rhombohedral Mg₅Ni₃O₈ (R3̄m, No. 166)
functional: BEEF-vdW
computed widest gap near the Fermi level: 1.343 eV
computed gap between filled and empty levels: 1.343 eV

rhombohedral Ga₄Mn₃ (101̄1) (R3̄m, No. 166), 10.6 Å thick
functional: DFT-PBEsol
surface energy: 1.65 J/m²

LaAgO (P4/nmm), (100) surface, 6.0 Å film
functional: DFT-PBEsol
surface energy: 0.82 J/m²

Sc2Mn3Al (R-3m)
functional: MVS
density of states within about 0.4 eV of the Fermi level: 0.904 states/eV per atom

trigonal CaInMg (P31m, No. 157), neutral antisite Mg on the Ca sublattice, simulation box of 27 atoms
functional: DFT-r2SCAN
mean outward shift of the defect site's first shell of neighbours: -0.100 Å
largest shift of a host atom: 0.282 Å

LaZnGa3 (I-4m2)
functional: BEEF-vdW
volume: 20.6 Å³ per atom

Cu5Sb, (010) film, about 8 Å thick, with As for the outermost Sb
functional: DFT-r2SCAN
work function: 4.50 eV

tetragonal AgRh₂Si (1 1 0) (P4/mmm, No. 123), 6.1 Å thick
functional: DFT-r2SCAN
surface energy: 1.66 J/m²

monoclinic ordered Sn₀.₂₅Ge₀.₇₅O₂ (C2, No. 5), Sb substituting for Ge (site 2 of 2), 1 in every 6 substituted
functional: r²SCAN0
computed gap between filled and empty levels: 2.581 eV
net spin moment of the cell: 1 μB
largest spin moment on one atom: 0.251 μB

orthorhombic Ir₅PtSc₆ (0 1 0) (Cmmm, No. 65), 6.6 Å thick
functional: PET-OMAD-S (machine-learned potential)
surface energy: 1.92 J/m²

trigonal BaK₂O₉Ta₃ (P3̄m1, No. 164), Nb substituting for Ta (site 2 of 2), 1 in every 6 substituted
functional: PET-OMAD-S (machine-learned potential)
substitution energy: 0.51 eV

trigonal IrSn (P3̄m1, No. 164), Ti substituting for Sn, 1 in every 18 substituted
functional: DFT-HSE06
remark: doubtful: this method may have relaxed the cell to another structure than the given one
substitution energy: -0.23 eV

Ni4Co4Si3Ge (Pm)
functional: DFT-r2SCAN
density: 8.121 g/cm³
mean distance to the nearest neighbour: 2.296 Å
lattice constant a: 4.961 Å
lattice constant b: 3.669 Å
lattice constant c: 7.049 Å
β of the conventional cell: 90.10 °

orthorhombic Ir₂La₇Te₂ (Imm2, No. 44)
functional: mBEEF
density of states within about 0.4 eV of the Fermi level: 0.976 states/eV per atom

tetragonal MoNb₂ (I4/mmm, No. 139)
functional: MACE-MPA-0 (machine-learned potential)
energy of formation: -0.09 eV per atom

hexagonal La₂O₃ (P3̄m1, No. 164), Br substituting for O (4-fold site), 1 in every 27 substituted
functional: DFT (LDA)
remark: doubtful
net spin moment of the cell: 0.002 μB
largest spin moment on one atom: 0.000 μB

Mn2FeGa (Fm-3m), (110) surface, 4.1 Å film
functional: DFT-HSE06
density of states within about 0.2 eV of the Fermi level: 0.317 states/eV per atom
spin polarisation near the Fermi level: 18.04 %
largest spin moment on one atom: 3.870 μB

Hf4ZrSTe9, neutral Hf vacancy (site 2 of 4) in a sheet, 30-atom cell
functional: DFT-HSE06
remark: doubtful
work function: 5.22 eV

tetragonal ordered Ta₀.₅Nb₀.₅C (1 0 0) (P4/nmm, No. 129), 9.4 Å thick
functional: DFT-PBEsol
work function: 4.00 eV

orthorhombic ordered Cd₀.₈Hg₀.₂S (Imm2, No. 44)
functional: MS2
hole mass (harmonic mean over directions): 0.307 m_e

triclinic Cd₃Hg₃S₅Se (P1, No. 1), Ga substituting for Hg (site 1 of 3), 1 in every 9 substituted
functional: r²SCAN+D3(BJ)+SOC
remark: doubtful: it includes the strain energy of another functional's geometry
substitution energy: -0.72 eV

monoclinic ordered AgAlS₀.₅Se₁.₅ (C2, No. 5)
functional: BEEF-vdW
remark: doubtful: it includes the strain energy of another functional's geometry
energy of formation: -0.66 eV per atom

monoclinic NTaV₂ (0 0 1) (C2/m, No. 12), 5.6 Å thick
functional: DFT-r2SCAN
net moment: 0.66 μB per atom

cubic CrPt₇ (Fm3̄m, No. 225), Fe substituting for Pt (next to 12 Pt), Fe doping level: 14.3%
functional: LDA (VWN)
density of states within about 0.4 eV of the Fermi level: 1.084 states/eV per atom
spin polarisation near the Fermi level: 6.63 %
net spin moment of the cell: 7.001 μB
largest spin moment on one atom: 3.247 μB